First-principles data

We ran Boltzmann equation in r²SCAN on the copper scandium selenide CuScSe2 (P3m1) (temperature: 300) and found that its κl,avg (300 K, phonon BTE, r2SCAN) is 3.44 W m-1 K-1, its 300 K lattice thermal conductivity (LTC) in the lowest-κ direction from r2SCAN Boltzmann transport calculations is 2.76 W m-1 K-1, its κL,max/κL,min at room temperature (r2SCAN, BTE) is 1.37, its mean relative phonon linewidth at room temperature (r2SCAN) is 4.0 % and its coherence fraction κC/(κP + κC) at room temperature from r2SCAN BTE calculations is 4.44 %.
We ran r²SCAN on the calcium magnesium phosphide CaMg2P2 (P-3m1) and found that its optical dielectric constant calculated with r2SCAN is 7.00.
When the tantalum manganese boride TaMn2B4 (Immm) is calculated with phonons alone in PBEsol, with the spins held in order, at 300 K, the electronic mean free path ℓ (300 K, phonon scattering only) is 13.6 nm and the ρph(300 K) is 12.29 micro-ohm cm.
We ran r²SCAN on the Th-Pt-In-Sn compound ThPt15In2Sn2 (P4/mmm) and found that its E_f is -0.56 eV per atom.